Computed values

| Compound | Space group | System | Theory | Result |
|---|---|---|---|---|
| Ga4SiGe3Te4 | Cm | - | HSE06 | computed band-gap energy 1.0 eV |
| Na2InGaSe4 | I-4 | under an applied pressure of 1.5 GPa | HSE06 | computed smallest valence-to-conduction band gap at the same k-point 2.627 eV |
| SbBP2 | P3m1 | - | r²SCAN | density of states N(E) averaged over approximately EF ± 0.2 eV 0.351 states/eV per atom |
| nickel(II) telluride (NiTe) | R-3m | - | rVV10 | softest optical mode frequency at q = 0 (negative if unstable) 74.08 cm^-1 |